Computed values

We ran DFT (PBE) on Ta2NbTi2C5 [No. 160] (biaxially strained by -1% in the (0001) plane) and found that its density of states within about 0.2 eV of the Fermi energy is 0.301 states/eV per atom, its energy relative to the unstrained structure is 4.158 meV per atom and its direction-averaged in-plane stress σ_ip (positive for tension) is -6.154 GPa.
When Nb3CN2 [No. 164] (biaxially strained by +1.2% in the (0001) plane) is calculated with DFT (PBEsol), the density of states within about 0.2 eV of the Fermi energy is 0.465 states/eV per atom, the energy relative to the unstrained structure is 4.150 meV per atom and the direction-averaged in-plane stress σ_ip (positive for tension) is 5.315 GPa.